HSE06 run on V_O near the Al2O3/GaN(0001) interface, 1.1 Å into the amorphous Al2O3 from interface 1, the Ga face, (0001), of GaN against Al2O3 (remark: one site in one model; shallow levels aren't counted; includes a wider rearrangement of the stack; a lower structure may be missing) finished: equilibrium charge state with EF = E_VBM of GaN = 2 e, stable charge state for the Fermi level at the GaN conduction band minimum = 0.00 e
r2SCAN run on O vacancy with 2 H atoms added near the interface between SiO2 and the polar faces of GaN, 2.5 Å into the amorphous SiO2 from interface 1, the Ga face, (0001), of GaN against SiO2 (remark: one site in one model; shallow levels aren't counted; the passivant doesn't stay bonded at the defect; the defect moves or rebonds away from this site) finished: equilibrium charge state with EF = E_VBM of GaN = 4 e, stable charge state for the Fermi level at the GaN conduction band minimum = 0.00 e